Computed values

| Compound | Case | Functional | Remark | C_Q(¹⁷O) [MHz] |
|---|---|---|---|---|
| amorphous In-Ga oxide (In:Ga = 1:2) | O atom (bonded to 3 Ga; 3.01 Å from the defect) at interstitial H (charge +1; as a hydroxyl; nearest metals Ga at 2.5 Å, Ga at 2.7 Å, Ga at 2.7 Å, In at 2.7 Å and Ga at 3.3 Å) | HSE06 on r2SCAN geometries | such values missed their lab check; a learned potential made the glass | 4.71 |